Simulation summary

1. trigonal Ge2Pt2Ru5Si2 in No. 156, at a pressure of 15 GPa: DFT-PBEsol DOS within ~0.4 eV of E_F 0.626 states/eV per atom
2. rhombohedral Sb3Se8V in No. 166: r2SCAN+D3(BJ) DOS within ~0.4 eV of E_F 0.308 states/eV per atom, spin polarization ratio near the Fermi energy 11.67 %, largest atomic spin magnetic moment 1.825 Bohr magnetons
3. triclinic SeTeZr in No. 1, P1 atomic arrangement with 58% mixed pairs: DFT-PBEsol DOS within ~0.4 eV of E_F 0.275 states/eV per atom, energy difference ΔE with respect to the Cm ordered configuration -25.66 meV per atom
4. tetragonal AuMn5Pt4 in No. 123, ferromagnetic configuration: DFT-HSE06 DOS within ~0.4 eV of E_F 0.257 states/eV per atom, spin polarization ratio near the Fermi energy -13.38 %, largest atomic spin magnetic moment 4.401 Bohr magnetons
5. trigonal Al2C2NbZr3 in No. 164, P-3m1 atomic arrangement with 17% mixed pairs: TPSS DOS within ~0.4 eV of E_F 0.394 states/eV per atom
6. tetragonal AgCuGa4Ni6 in No. 139: DFT-HSE06 DOS within ~0.4 eV of E_F 0.327 states/eV per atom
7. orthorhombic Ge2PbSn in No. 31: BEEF-vdW DOS within ~0.4 eV of E_F 0.139 states/eV per atom
8. cubic BiIn2Se in No. 227: DFT-HSE06 DOS within ~0.4 eV of E_F 0.413 states/eV per atom
9. monoclinic P2Pd8Sb in No. 12, (100) in-plane biaxial strain of -0.75%: DFT-r2SCAN DOS within ~0.4 eV of E_F 0.357 states/eV per atom, E_strain 1.345 meV per atom, mean in-plane stress σ_∥ (positive = tensile) -1.947 GPa
10. trigonal Al2As3In4N3 in No. 156, at a pressure of 3 GPa: DFT-PBEsol DOS within ~0.4 eV of E_F 0.137 states/eV per atom
11. orthorhombic Ag2GaSbTe4 in No. 42: AM05 DOS within ~0.4 eV of E_F 0.188 states/eV per atom
12. trigonal Ge4Ni7Pt in No. 164: r2SCAN+rVV10 DOS within ~0.4 eV of E_F 0.510 states/eV per atom
13. monoclinic Pt2Se10SnV2 in No. 8: rVV10 DOS within ~0.4 eV of E_F 0.441 states/eV per atom, spin polarization ratio near the Fermi energy 45.15 %, largest atomic spin magnetic moment 1.363 Bohr magnetons
14. Ba7Ga3O2 in Cmmm: DFT-r2SCAN DOS within ~0.4 eV of E_F 0.580 states/eV per atom
15. MnPd4Au in P-1: HSE12s DOS within ~0.4 eV of E_F 0.391 states/eV per atom, largest atomic spin magnetic moment 4.579 Bohr magnetons
16. tetragonal CoPd4 in No. 139, parallel spins: DFT-PBEsol DOS within ~0.4 eV of E_F 1.320 states/eV per atom, spin polarization ratio near the Fermi energy -32.40 %, largest atomic spin magnetic moment 2.027 Bohr magnetons